Computed values

| Formula | System | Method | Hirshfeld charge of the palladium atom [e] | Hirshfeld charge of the fluorine atom [e] | Hirshfeld charge on the acac ligand [e] | net Hirshfeld spin population at the Pd site | net Hirshfeld spin population at the F site | Hirshfeld spin (n_α − n_β) on the acetylacetonato ligand |
|---|---|---|---|---|---|---|---|---|
| gaseous PdF(acac)⁺ | doublet, cation of: (acetylacetonato)fluoropalladium | ωB97X-D3(BJ) | 0.82 | -0.35 | 0.53 | 0.03 | 0.00 | 0.97 |